Calculated properties

bare TiN(100), reaction NiCp2 → Ni(C5H5)* + C5H5* (NiCp2 = bis(cyclopentadienyl)nickel) at a full inhibitor layer of aniline (bound by aniline → C6H6N* + ½ H2; 4.5 per nm²), 1.78 nm² cell, gas at 10 Pa by transition-state theory on optB88-vdW//r2SCAN+rVV10 (remark: not checked against measurements; from a constrained structure, not a true saddle; its electronic state is in doubt; the final products' energy is unknown; with estimated vibrations) -> log10 of the site-normalised net rate (s⁻¹) at 150 °C, parallel reactions not considered -87.1, log10 of the site-normalised net rate (s⁻¹) at 250 °C, parallel reactions not considered -70.4, log10 of the site-normalised net rate (s⁻¹) at 350 °C, parallel reactions not considered -59.1